DFT results

BiOCl(001) covered by Sb2S3(100) / r2SCAN+rVV10 with HSE06 band edges / valence-band edge of the film above that of the substrate: 2.42 eV / conduction-band edge of the film above that of the substrate: 0.844 eV
MgB2(10-11) with a Dy(10-10) overlayer / r2SCAN+rVV10 / work of interfacial separation: 2.68 J/m^2 / shortest nearest-neighbour distance across the interface: 2.41 Å / Φ(film) − Φ(substrate): -0.128 eV